{"compound": "Rh2Cr", "system": "thin film exposing the (001) face, ~11 Å thick", "method": "TM", "magnetic moment [Bohr magnetons per atom]": 0.6}
{"compound": "PdCo4", "space_group": "R-3m", "method": "DFT (r2SCAN)", "K0 [GPa]": 201}
{"compound": "ZnRh6Ir", "space_group": "P4/mmm", "system": "V_Rh× (next to 8 Rh and 4 Zn), 32 atoms per supercell", "method": "hybrid DFT (HSE06)", "N(E) within ~0.4 eV of EF [states/eV per atom]": 0.682}
{"compound": "Ni2W(110) surface", "space_group": "Immm", "system": "10.6 Å thick film", "method": "WC", "remark": "doubtful: it includes the strain energy of another functional's geometry", "surface formation energy [J/m²]": 2.7}